| Crystal | Symmetry | Method | Volume [Å³ per atom] |
|---|---|---|---|
| NiTeSe | P3m1 | MACE-MPA-0 (machine-learned potential) | 21.0 |
| Al2SbAs | P-4m2 | r²SCAN | 26.1 |